ZrN (No. 225) (stretched equally in all directions within (100), thickness unconstrained) was studied in r²SCAN, where its Zr-N bond length (most elongated bond) under a biaxial strain of 0% equals 2.293 Å, its Zr-N bond length (most elongated bond) under a biaxial strain of 0.8% equals 2.311 Å, its Zr-N bond length (most elongated bond) under a biaxial strain of 2% equals 2.339 Å, its Zr-N bond length (most elongated bond) under a biaxial strain of 4% equals 2.385 Å, its Zr-N bond length (most elongated bond) under a biaxial strain of 6% equals 2.431 Å and its Zr-N bond length (most elongated bond) under a biaxial strain of 8% equals 2.476 Å.